Computed values

BaSrNb2O6 [Fm-3m]
functional: DFT-LDA
volume: 12.9 Å³/atom

trigonal ordered TiS1.5Se0.5 [P3m1], -2.4% (0001) biaxial strain, out-of-plane dimension fixed
functional: PBE+D3(BJ)
mean distance to the nearest neighbour: 2.412 Å
shortest distance from S to its first shell of neighbours: 2.374 Å
longest distance from S to its first shell of neighbours: 2.401 Å

trigonal K2PtC2 [P-3m1], uniaxial strain ε = +2% along [11-20]
functional: DFT (PBE)
volume: 24.8 Å³/atom

orthorhombic Co3Pd [Imm2], uniaxial strain ε = -1% along [100]
functional: DFT (PBEsol)
density of states within about 0.2 eV of the Fermi level: 0.902 states/eV per atom
mean Fermi velocity: 3.353 10⁵ m/s
spin polarisation near the Fermi level: -69.25 %
largest spin moment on one atom: 1.736 μB
energy relative to the unstrained cell: 1.204 meV/atom
uniaxial stress, positive in tension: -3.213 GPa